{"formula": "Mg2CdHgSe4", "sg": "Cm", "case": "(010) surface, 10.7 Å film", "xc": "hybrid DFT (HSE06)", "ionization potential [eV]": 6.41}